[r2SCAN+U] LiNiS2O8 [P1, triclinic]: calculated minimum direct energy gap = 0.20 eV
[DFT (r2SCAN)] MnNb2Si3 [P63/mmc, hexagonal] (remark: metallic, and in good metals electrons carry most of the heat): Pugh's ductility index (B/G) = 1.62, longitudinal acoustic velocity = 7.57 km s⁻¹, transverse sound velocity = 4.41 km s⁻¹, Debye-averaged speed of sound = 4.89 km s⁻¹, T_Debye = 613 K, minimal lattice thermal conductivity (k_min) = 1.6 W m⁻¹ K⁻¹
[DFT (r2SCAN)] Cu2GdCeO2S2 [P4mm, tetragonal]: m*_DOS (electrons) = 1.3 m0, effective DOS Nc (T = 300 K) = 3.6e+19 cm^-3, CB1–CB2 separation within the CBM spin channel = 0.52 eV, energy of the opposite-spin conduction band minimum above the CBM = 0.36 eV, mh* = 22 m0, hole DOS effective mass = 9.5 m0
[r2SCAN+rVV10] RhCo2La6 [P-31m, trigonal]: absorption cross section per particle volume (C_abs/V) for a small sphere immersed in water, 400 to 700 nm = 15 μm²/μm³, absorption cross section per particle volume (C_abs/V) for a small sphere immersed in water, 700 to 1350 nm = 5.2 μm²/μm³
[DFT (r2SCAN)] Co6Nb4Ta3 [R-3m, rhombohedral]: ωp = 2.11 eV, RMS Fermi velocity = 1.61 ×10⁵ m/s, product of electrical resistivity ρ and carrier mean free path λ = 19.6 ×10⁻¹⁶ Ω m², min. plasma freq. = 1.75 eV, maximum plasma frequency = 2.27 eV, ρλ product along the best axis = 17.2 ×10⁻¹⁶ Ω m²
[r2SCAN+U] MnAcTeO6 [Cc, monoclinic]: principal component of the electric field gradient at the tellurium site = 3.92 ×10²¹ V/m², (Vxx − Vyy)/Vzz at the Te site = 0.69
[r2SCAN+rVV10 shifted to the HSE06 gap] Tb2SmRb3Te6 [C2/m, monoclinic]: n(0) = 2.48, electronic part of the relative permittivity (εel) = 6.14, refractive index at 589 nm = 2.78, optical anisotropy Δn in the long-wavelength limit = 0.160, 589 nm birefringence = 0.292, E_onset (direct absorption, α = 1/μm) = 2.80 eV
[DFT (r2SCAN)] Sr2Pd2Pt [C2/c]: mean net atomic charge of Sr from Bader analysis = 1.34 e, mean net atomic charge of Pd from Bader analysis = -0.77 e, mean net atomic charge of Pt from Bader analysis = -1.15 e
[DFT (r2SCAN)] Pd3AgF9 [C2/c, monoclinic]: Pd–F nearest-neighbor distance = 1.94 Å, Ag–F nearest-neighbor distance = 2.15 Å
[DFT (r2SCAN)] Sc2SrRa2O6 [I4/mmm, tetragonal]: formation enthalpy = -3.3 eV/atom
[DFT (r2SCAN)] Au3CoSc4 [P4/mmm, tetragonal]: mean atomic volume = 18 Å3/atom
[DFT (r2SCAN)] Pd6TaHf [P63/mmc, hexagonal]: ε2 at 3 eV excluding the intraband (Drude) term = 25, ε2 at 5 eV excluding the intraband (Drude) term = 10
[r2SCAN+rVV10] C10H12AgAsF6N4 [C2/c, monoclinic]: mean atomic volume = 10 Å3/atom
[r2SCAN+U] VMg14CuO16 [Pmmm, orthorhombic]: magnetic moment = 0.1 Bohr magnetons per atom
[DFT (r2SCAN)] Rh3Ni3V2 [Pmmm, orthorhombic]: ωp = 3.34 eV, RMS Fermi velocity = 2.64 ×10⁵ m/s, product of electrical resistivity ρ and carrier mean free path λ = 14.3 ×10⁻¹⁶ Ω m², min. plasma freq. = 2.80 eV, maximum plasma frequency = 3.70 eV, ρλ product along the best axis = 12.1 ×10⁻¹⁶ Ω m²
[r2SCAN+rVV10] 0D Cs3Sb2I9: formation enthalpy = -1.0 eV/atom